First-principles data

At the r2SCAN+rVV10 level, C12H12NO2P (P2_1) shows a C46 of 0.3 GPa.

According to DFT-r2SCAN, Sr2P7Br (P2_13) has a ρ of 3.24 g/cc.

According to DFT-r2SCAN, HfRh5Si (P4/mmm) has a calculated bandgap of 0.00 eV.

According to DFT-r2SCAN, Sc2Al3 (Fdd2) has a shear modulus of 48.6 GPa, a Young modulus of 122 GPa, a transverse contraction ratio of 0.25, a ρ of 2.95 g/cc, a bulk modulus of 82.8 GPa and a universal elastic anisotropy index of 0.80.

According to r2SCAN+rVV10, C5H8N6O (P-1) has a C11 of 58.4 GPa, a C12 of 18.4 GPa, a C13 of 14.2 GPa, a C22 of 23.5 GPa, a C23 of 10.0 GPa and a C33 of 41.3 GPa.

At the DFT-r2SCAN level, alpha-zinc metaphosphate shows a dE_g/dP of 53.3 meV/GPa, a calculated band gap volume deformation potential of -4.46 eV, a calculated logarithmic volume derivative of the minimum direct bandgap of -3.91 eV and a bulk modulus of 83.8 GPa.

According to DFT-r2SCAN, BaCe2ZnN4 (Cmcm) has a calculated min. direct gap of 1.49 eV.

According to DFT-r2SCAN, Ca3Ir4Sn4 (I-43m) has a spectral reflectance R(λ) at 450 nm of 38 %, a spectral reflectance R(λ) at 550 nm of 44 %, a spectral reflectance R(λ) at 633 nm of 39 % and a spectral reflectance R(λ) at 650 nm of 40 %.

According to DFT-r2SCAN, Ba2Pd2Ag15 (R-3m) has a minimum Ag–Ag interatomic distance of 2.75 Å, a minimum Pd–Pd interatomic distance of 2.75 Å and a minimum Ba–Pd interatomic distance of 3.30 Å.

According to DFT-r2SCAN, Ca4Al5 (P6_3/mmc) has a L* of 80, a CIE 1976 a* coordinate of 1, a b* of 2 and a colour coordinate C* (CIELAB) of 2.

According to DFT-r2SCAN, Sc4PtAg3 (P4/mmm) has a hyperbolic spectral bandwidth Δ(ħω) of 0.00 eV and a mean interband ε″ (800–2500 nm) of 15.

According to DFT-r2SCAN, AgCu2PS4 (I-42m) has a ratio of bulk to shear moduli (K/G) of 3.07, a speed of longitudinal sound waves of 5.03 km s⁻¹, a S-wave velocity V_S of 2.40 km s⁻¹, a Debye sound velocity v_D of 2.70 km s⁻¹, a Debye temperature of 304 K and a minimum lattice thermal conductivity of 0.78 W/(m·K).

According to r2SCAN+U, rubidium copper trifluoride (I4/mcm) has a ΔE_hull of 0.0 meV per atom and a ρ of 4.82 g/cc.

According to DFT-r2SCAN, Sc2Hf3TiN6 (C2/m) has a L* of 88, a CIE 1976 a* coordinate of -9, a b* of 61 and a colour coordinate C* (CIELAB) of 62.

At the r2SCAN+rVV10 level, C15H17ClN2O (P-1) shows an average QTAIM charge of C of 0.11 e, an average QTAIM charge of H of 0.18 e, an average QTAIM charge of O of -1.23 e, an average QTAIM charge of N of -1.35 e and an average QTAIM charge of Cl of -0.77 e.

According to DFT-r2SCAN, Sr3Ga4Si2 (C2/m) has a Si-site V_zz of -1.23 ×10²¹ V/m² and a quadrupole asymmetry parameter for silicon of 0.66.